First-principles data

Formula, Symmetry, Case, Functional, Remark, Result
BaMg2ZnGa, I4mm, -, HSE, -, volume per atom 26.4 Å^3/atom
Ag2SiS2Te, Imm2, -, GGA-PBEsol, -, formation energy from the elements -0.26 eV atom⁻¹
La4Pt, P2/m, -, r²SCAN, -, incompressibility 26 GPa
Ta2NbV3Mn6, Cmmm, +3% biaxial (010) strain at constant perpendicular cell length, r2SCAN+SOC, -, calculated energy gap 0.00 eV
ordered TaGe0.5Si1.5, P4/nmm, in the W2GeSi3 lattice, AM05, -, DOS near EF (about ±0.4 eV) 0.273 states/eV per atom
SrPdF6, Fm-3m, -, GGA-PBEsol, doubtful, conduction-band effective mass 1.57 m_0
GaBiO4, Cmmm, +2.25% shear strain between [100] and [001], MACE-MPA-0 (machine-learned potential), -, lowest q = 0 optical phonon frequency ν_opt (minus sign if imaginary) 115.5 cm⁻¹
CoAlCu, I4mm, -, GGA-PBEsol, -, "DOS near EF (about ±0.2 eV) 0.498 states/eV per atom; average electron speed at the Fermi level 3.757 10⁵ m/s; GH 81.01 GPa; Hill-averaged Young's modulus 210.6 GPa; VRH Poisson's ratio 0.300; speed of sound (longitudinal, polycrystalline) 6.279 km/s"
Lu2CrO6, I-42m, "+3% shear, axes [110] and [001]", DSH, -, calculated energy gap 4.82 eV
Au2In, I4/mmm, -, GGA-PBEsol, -, lowest q = 0 optical phonon frequency ν_opt (minus sign if imaginary) 83.24 cm⁻¹; ρph(300 K) in the ab plane 7.787 μΩ cm; c-axis ρe-ph at 300 K 8.194 μΩ cm; λ 0.426; electron MFP at 300 K 12.45 nm
Hg4ZnSe2Te3, R3m, -3% biaxial strain parallel to (11-20), GAM, without LO-TO splitting, highest-frequency Γ mode without LO–TO splitting 168 cm⁻¹
HP1-SiS2, P21/c, at 4 GPa, HSE06+D3, -, calculated energy gap 3.61 eV